DFT results

At the PBE+D3(BJ) level, the neutral Se_{S} defect in trigonal Mo2SSe3 (space group P3m1) (24-atom supercell) shows a mean outward shift of the defect site's first shell of neighbours of 0.028 Å and a largest shift of a host atom of 0.028 Å. According to PBEsol, the neutral As_{P} defect in monoclinic GaAlIn4P4As2 (space group P2) (24-atom supercell) has a mean outward shift of the defect site's first shell of neighbours of 0.059 Å and a largest shift of a host atom of 0.061 Å. At the PBE level, the neutral Sb_{In} defect in CuAu-ordered GaInSb2 (32-atom supercell) shows a mean outward shift of the defect site's first shell of neighbours of 0.116 Å and a largest shift of a host atom of 0.124 Å. At the PBE level, a neutral O vacancy in Al3NO3 (space group R-3m) (28-atom cell) shows a mean outward shift of the defect site's first shell of neighbours of -0.032 Å and a largest shift of a host atom of 0.133 Å. According to PBEsol, the neutral Si_{Ge} defect (next to 4 Ge) in trigonal SnSi2Ge3 (space group P3m1) (24-atom supercell) has a mean outward shift of the defect site's first shell of neighbours of -0.037 Å and a largest shift of a host atom of 0.044 Å. At the PBE level, the neutral Sn_{Ge} defect in rhombohedral SnCd2GeO6 (space group R3) (40-atom supercell) shows a mean outward shift of the defect site's first shell of neighbours of 0.134 Å and a largest shift of a host atom of 0.175 Å. According to LDA, a neutral Fe-on-Co antisite in Sr2FeCoO6 (space group Fm-3m) (40-atom cell) has a mean outward shift of the defect site's first shell of neighbours of -0.017 Å and a largest shift of a host atom of 0.017 Å. At the r2SCAN level, the neutral V_{Ti} defect (site 1 of 3) in monoclinic Ti3ZrO8 (space group P2) (24-atom supercell) shows a mean outward shift of the defect site's first shell of neighbours of 0.150 Å and a largest shift of a host atom of 0.556 Å.